Computed values

With DFT (r2SCAN), we obtain for an oxygen divacancy in tetragonal rutile SnO2 (remark: at or just beyond a band edge in HSE06) a charge-state transition level (+2/+1) referenced to the VBM of 1.98 eV.
Calculations on potassium at the barium position in LiBa2ReN4 (space group P2_1/m) (reduced coordinates (0.69, 0.25, 0.42), position 2e) with r2SCAN with HSE06 band edges (remark: further charges may be stable) yield a charge-state transition level (0/-1) referenced to the VBM of 0.67 eV and a charge-state transition level (0/-1) under the CBM of 2.16 eV.